DFT results

| Compound | Symmetry | Case | Method | Result |
|---|---|---|---|---|
| ordered In0.4Al0.6P | I-4m2, tetragonal | in the unit cell of In2Al3As5 | r2SCAN meta-GGA | calculated minimum vertical band gap 1.718 eV |
| Al5AsSb4 | I-4 | at 1.5 GPa | HSE06 hybrid DFT | calculated minimum vertical band gap 2.224 eV |
| AgAl2O3Cl | Cm, monoclinic | - | HSE12 | calculated minimum vertical band gap 3.817 eV |
| Sr2ZnO2ClBr | I4mm, tetragonal | - | HSE06 hybrid DFT | calculated minimum vertical band gap 4.886 eV; m_h* (harmonic average over directions) 0.691 m0 |